non-crystalline In–Ga–Zn oxide with [In]:[Ga]:[Zn] = 2:2:1, O atom (bonded to 1 In and 2 Ga at 1.81 to 2.09 Å), quenched structure 5, no defects
functional: r2SCAN with semicore states
remark: such values missed their lab check; a learned potential made the glass
¹⁷O quadrupole coupling constant (C_Q): 3.74 MHz

Ga-Zn-O in the amorphous phase (Ga:Zn at. ratio 1:1), O vacancy holding one H (charge 0; as H on metal; the missing O was bonded to 2 Ga and 1 Zn; nearest metals Zn at 1.8 Å, Ga at 1.9 Å, Ga at 2.1 Å, Zn at 3.4 Å and Ga at 3.5 Å)
functional: LAK on r2SCAN geometries
remark: not checked against measurements; a learned potential made the glass; this form is never the stable one in HSE06
In, Ga and H hyperfine-induced ESR width (SD of the full spectrum about its centre): 112.0 mT
square root of the second central moment of the full EPR spectrum due to In, Ga and H hyperfine interactions without the nucleus contributing most: 17.2 mT
fractional spin participation ratio in a supercell of approximately 160 atoms: 0.034

bare Ir(111) slab, C atom (bonded to O and 2 C) of intact adsorbed acetone, at a coverage of 0.98/nm²
functional: PBEsol ΔSCF on r2SCAN+rVV10 geometries
C 1s core-level binding energy relative to EF (calibrated against one experimental peak): 285.97 eV

non-crystalline In–Ga–Zn oxide with [In]:[Ga]:[Zn] = 3:1:1, O atom (bonded to 4 In; 2.79 Å from the defect) at an O vacancy (charge 0; the missing O was bonded to 3 In and 1 Ga; nearest metals In at 2.1 Å, In at 2.1 Å, Ga at 2.2 Å, In at 2.4 Å and In at 2.6 Å)
functional: HSE06 on r2SCAN geometries
remark: such values missed their lab check; a learned potential made the glass; it may ionize in a larger cell
¹⁷O quadrupole coupling constant (C_Q): 2.49 MHz

decomposition of surface-bound CH2CHCCHCHCHC to surface-bound CHCHCCHCHCHC and hydrogen adatom on Rh(111)
functional: rev-vdW-DF2
remark: this method missed its lab check
forward barrier Ea,fwd, referenced to the adsorbed reactant: 0.43 eV

4H-SiC, point defect Vac_Si, at a hexagonal (h) Si lattice site, total spin moment 2 μB in the 0 charge state and 3 μB in the -1 charge state, a metastable rather than ground state in the 0 charge state
functional: hybrid DFT (HSE06)
remark: may be a broken-symmetry spin state; such values missed their lab check
lattice relaxation energy in charge state 0, starting from the relaxed structure of charge state -1: 0.24 eV
electron–phonon coupling strength (Huang–Rhys factor) in charge state 0, from the geometry of charge state -1: 3.6
effective mode energy in charge state 0, one-dimensional 0/-1 configuration coordinate: 53 meV
lattice relaxation energy in charge state -1, starting from the relaxed structure of charge state 0: 0.24 eV
electron–phonon coupling strength (Huang–Rhys factor) in charge state -1, from the geometry of charge state 0: 3.6
effective mode energy in charge state -1, one-dimensional 0/-1 configuration coordinate: 53 meV

gas-phase dissociation GaMe2(nPr)⁻ → GaMe2⁻ + nPr
functional: ωB97M-V//ωB97X-D3(BJ)
remark: not checked against measurements; the ion is at best metastable
energy of dissociation at 0 K: 1.93 eV

OH-terminated amorphous HfO2 (6.7 OH nm⁻²), F atom (bonded to H; accepting an H bond from O) of intact adsorbed HF, at a coverage of 0.84/nm²
functional: PBEsol ΔSCF on r2SCAN+rVV10 geometries
remark: its lab check passed, but had no case like this; one small patch, and a learned potential made the glass; partly dissociated, with a bond stretched by over 18%; at best metastable, as a reacted form is lower
F 1s XPS binding energy referred to the vacuum level of the surface before adsorption and calibrated to a single measured peak: 689.28 eV